Calculated properties

formula; symmetry; system; method; remark; result
SnCdPb2Se4(11-20) surface; R3m; 4.2 Å thick film; HSE12; -; electron affinity 3.04 eV
PtSn2Se6; R-3; -; rev-vdW-DF2; doubtful: two programs disagree under rev-vdW-DF2; mean electron mass 0.59 electron masses
LiRaFeF6; P312; (11-20) surface, 8.0 Å film; r2SCAN; -; largest spin moment on one atom 4.152 μB
Ni2PtFe3(1 1 0) surface; P4/mmm; 7.3 Å thick film; HSE06; doubtful: it includes the strain energy of another functional's geometry; surface energy 2.09 J/m²